Simulation summary

formula, case, method, out-of-plane distance between the outermost atoms [Å], average distance from the dopant site to its 3 nearest neighbors [Å], relative change in area per atom [%]
HfTaSe4, "Cl-for-Se substitution (next to 1 Hf and 2 Ta) in a sheet, 6.25% Cl substitution", DFT-PBE, 3.382, 2.722, -0.295